DFT results

formula & system & method & remark & result \\
\hline
the gas-phase reaction Y(nPr)Cl2 → YCl2 + nPr & - & a collision-limit estimate on PBE0-D3(BJ) & not checked against measurements & log10 of an upper bound on the high-pressure rate constant in s⁻¹ (200 °C) -10.4; log10 of an upper bound on the high-pressure rate constant in s⁻¹ (300 °C) -5.2; log10 of an upper bound on the high-pressure rate constant in s⁻¹ (400 °C) -1.5 \\
gas-phase reaction [Bi(OSiMe3)3]2 → 2 Bi(OSiMe3)3 & - & a collision-limit estimate on ωB97M(2)//PBE0-D3(BJ) & not checked against measurements & log10 of an upper bound on the high-pressure rate constant in s⁻¹ (200 °C) 11.4 \\
gas-phase reaction MoF3Cl2 → MoF2Cl2 + F & - & a collision-limit estimate on PBE0-D3(BJ) & not checked against measurements & log10 of an upper bound on the high-pressure rate constant in s⁻¹ (200 °C) -21.1; log10 of an upper bound on the high-pressure rate constant in s⁻¹ (300 °C) -14.4; log10 of an upper bound on the high-pressure rate constant in s⁻¹ (400 °C) -9.8 \\
gas-phase reaction ReO3I → ReO3 + I & - & a collision-limit estimate on CCSD(T)//PBE0-D3(BJ) & not checked against measurements & log10 of an upper bound on the high-pressure rate constant in s⁻¹ (200 °C) -14.1; log10 of an upper bound on the high-pressure rate constant in s⁻¹ (300 °C) -8.8; log10 of an upper bound on the high-pressure rate constant in s⁻¹ (400 °C) -5.0 \\
the gas-phase reaction [TiH4]2 → 2 TiH4 & - & a collision-limit estimate on ωB97M-V//PBE0-D3(BJ) & not checked against measurements; unsure, as CCSD(T) disagrees & log10 of an upper bound on the high-pressure rate constant in s⁻¹ (200 °C) -1.2; log10 of an upper bound on the high-pressure rate constant in s⁻¹ (300 °C) 1.9; log10 of an upper bound on the high-pressure rate constant in s⁻¹ (400 °C) 4.0 \\
gas-phase reaction Cu(iPr-fmd)2 → Cu(iPr-fmd) + iPr-fmd & iPr-fmd: N,N'-diisopropylformamidinato & a collision-limit estimate on ωB97M(2)//PBE0-D3(BJ) & not checked against measurements & log10 of an upper bound on the high-pressure rate constant in s⁻¹ (200 °C) -6.4; log10 of an upper bound on the high-pressure rate constant in s⁻¹ (300 °C) -1.6; log10 of an upper bound on the high-pressure rate constant in s⁻¹ (400 °C) 1.8 \\
the gas-phase reaction BiH2(nPr) → BiH2 + nPr & - & a collision-limit estimate on ωB97M-V//PBE0-D3(BJ) & not checked against measurements & log10 of an upper bound on the high-pressure rate constant in s⁻¹ (200 °C) -2.1; log10 of an upper bound on the high-pressure rate constant in s⁻¹ (300 °C) 1.6; log10 of an upper bound on the high-pressure rate constant in s⁻¹ (400 °C) 4.1 \\
gas-phase reaction GeMe3(tBu) → GeMe3 + tBu & - & a collision-limit estimate on CCSD(T)//PBE0-D3(BJ) & not checked against measurements & log10 of an upper bound on the high-pressure rate constant in s⁻¹ (200 °C) -13.8; log10 of an upper bound on the high-pressure rate constant in s⁻¹ (300 °C) -7.9; log10 of an upper bound on the high-pressure rate constant in s⁻¹ (400 °C) -3.7 \\
the gas-phase reaction Ge(allyl)Cl3 → GeCl3 + allyl & - & a collision-limit estimate on r²SCAN-D4//PBE0-D3(BJ) & not checked against measurements & log10 of an upper bound on the high-pressure rate constant in s⁻¹ (200 °C) -6.2; log10 of an upper bound on the high-pressure rate constant in s⁻¹ (300 °C) -1.8; log10 of an upper bound on the high-pressure rate constant in s⁻¹ (400 °C) 1.3 \\
gas-phase reaction SiH3(NHiPr) → SiH3 + NHiPr & - & a collision-limit estimate on PBE0-D3(BJ) & not checked against measurements & log10 of an upper bound on the high-pressure rate constant in s⁻¹ (200 °C) -23.6; log10 of an upper bound on the high-pressure rate constant in s⁻¹ (300 °C) -16.2; log10 of an upper bound on the high-pressure rate constant in s⁻¹ (400 °C) -10.9 \\
the gas-phase reaction FeCpEt(CO)2 → FeEt(CO)2 + Cp & - & a collision-limit estimate on PBE0-D3(BJ) & not checked against measurements & log10 of an upper bound on the high-pressure rate constant in s⁻¹ (200 °C) -12.0; log10 of an upper bound on the high-pressure rate constant in s⁻¹ (300 °C) -6.3; log10 of an upper bound on the high-pressure rate constant in s⁻¹ (400 °C) -2.3 \\
gas-phase reaction B(SiMe3)Cl2 → BCl2 + SiMe3 & - & a collision-limit estimate on PBE0-D3(BJ) & not checked against measurements & log10 of an upper bound on the high-pressure rate constant in s⁻¹ (200 °C) -21.2; log10 of an upper bound on the high-pressure rate constant in s⁻¹ (300 °C) -14.3; log10 of an upper bound on the high-pressure rate constant in s⁻¹ (400 °C) -9.4 \\
the gas-phase reaction TeMe → Te + Me & - & a collision-limit estimate on r²SCAN-D4//PBE0-D3(BJ) & not checked against measurements; spin-orbit coupling is treated only roughly & log10 of an upper bound on the high-pressure rate constant in s⁻¹ (200 °C) -7.8; log10 of an upper bound on the high-pressure rate constant in s⁻¹ (300 °C) -3.6; log10 of an upper bound on the high-pressure rate constant in s⁻¹ (400 °C) -0.7 \\
the gas-phase reaction MoCl5(PMe3) → MoCl5 + PMe3 & - & a collision-limit estimate on r²SCAN-D4//PBE0-D3(BJ) & not checked against measurements & log10 of an upper bound on the high-pressure rate constant in s⁻¹ (200 °C) 3.6; log10 of an upper bound on the high-pressure rate constant in s⁻¹ (300 °C) 6.1; log10 of an upper bound on the high-pressure rate constant in s⁻¹ (400 °C) 7.9 \\
gas-phase reaction SiCl(OMe)3 → SiCl(OMe)2 + OMe & - & a collision-limit estimate on ωB97M(2)//PBE0-D3(BJ) & not checked against measurements & log10 of an upper bound on the high-pressure rate constant in s⁻¹ (200 °C) -37.0; log10 of an upper bound on the high-pressure rate constant in s⁻¹ (300 °C) -27.1; log10 of an upper bound on the high-pressure rate constant in s⁻¹ (400 °C) -20.2 \\
the gas-phase reaction SiH3(NiPr2) → SiH3 + NiPr2 & - & a collision-limit estimate on CCSD(T)//PBE0-D3(BJ) & not checked against measurements & log10 of an upper bound on the high-pressure rate constant in s⁻¹ (200 °C) -21.4; log10 of an upper bound on the high-pressure rate constant in s⁻¹ (300 °C) -14.4; log10 of an upper bound on the high-pressure rate constant in s⁻¹ (400 °C) -9.5 \\
the gas-phase reaction SbH2Me → SbH2 + Me & - & a collision-limit estimate on PBE0-D3(BJ) & not checked against measurements & log10 of an upper bound on the high-pressure rate constant in s⁻¹ (200 °C) -8.3; log10 of an upper bound on the high-pressure rate constant in s⁻¹ (300 °C) -3.8; log10 of an upper bound on the high-pressure rate constant in s⁻¹ (400 °C) -0.7 \\
the gas-phase reaction AsH2(tBu) → AsH(tBu) + H & - & a collision-limit estimate on ωB97M(2)//PBE0-D3(BJ) & not checked against measurements & log10 of an upper bound on the high-pressure rate constant in s⁻¹ (200 °C) -17.5; log10 of an upper bound on the high-pressure rate constant in s⁻¹ (300 °C) -11.5; log10 of an upper bound on the high-pressure rate constant in s⁻¹ (400 °C) -7.2 \\
the gas-phase reaction LaCp2(NiPr2) → LaCp2 + NiPr2 & - & a collision-limit estimate on PBE0-D3(BJ) & not checked against measurements & log10 of an upper bound on the high-pressure rate constant in s⁻¹ (200 °C) -17.0; log10 of an upper bound on the high-pressure rate constant in s⁻¹ (300 °C) -10.5; log10 of an upper bound on the high-pressure rate constant in s⁻¹ (400 °C) -6.0 \\
the gas-phase reaction InCl2(NEt2) → InCl(NEt2) + Cl & - & a collision-limit estimate on CCSD(T)//PBE0-D3(BJ) & not checked against measurements & log10 of an upper bound on the high-pressure rate constant in s⁻¹ (200 °C) -21.8; log10 of an upper bound on the high-pressure rate constant in s⁻¹ (300 °C) -15.0; log10 of an upper bound on the high-pressure rate constant in s⁻¹ (400 °C) -10.2 \\
gas-phase reaction ScCp2(NH2) → ScCp2 + NH2 & - & a collision-limit estimate on ωB97M-V//PBE0-D3(BJ) & not checked against measurements & log10 of an upper bound on the high-pressure rate constant in s⁻¹ (200 °C) -23.8; log10 of an upper bound on the high-pressure rate constant in s⁻¹ (300 °C) -16.5; log10 of an upper bound on the high-pressure rate constant in s⁻¹ (400 °C) -11.3 \\
the gas-phase reaction Pd(hfac)2 → Pd(hfac) + hfac & hfac: hexafluoroacetylacetonato & a collision-limit estimate on PBE0-D3(BJ) & not checked against measurements; the functionals disagree widely & log10 of an upper bound on the high-pressure rate constant in s⁻¹ (200 °C) -14.7; log10 of an upper bound on the high-pressure rate constant in s⁻¹ (300 °C) -8.1; log10 of an upper bound on the high-pressure rate constant in s⁻¹ (400 °C) -3.5 \\
gas-phase reaction AlMe2(iPr) → AlMe2 + iPr & - & a collision-limit estimate on ωB97M(2)//PBE0-D3(BJ) & not checked against measurements & log10 of an upper bound on the high-pressure rate constant in s⁻¹ (200 °C) -15.1; log10 of an upper bound on the high-pressure rate constant in s⁻¹ (300 °C) -9.2; log10 of an upper bound on the high-pressure rate constant in s⁻¹ (400 °C) -5.1 \\
gas-phase reaction CaF2 → CaF + F & - & a collision-limit estimate on r²SCAN-D4//PBE0-D3(BJ) & not checked against measurements & log10 of an upper bound on the high-pressure rate constant in s⁻¹ (200 °C) -48.7; log10 of an upper bound on the high-pressure rate constant in s⁻¹ (300 °C) -37.4; log10 of an upper bound on the high-pressure rate constant in s⁻¹ (400 °C) -29.4 \\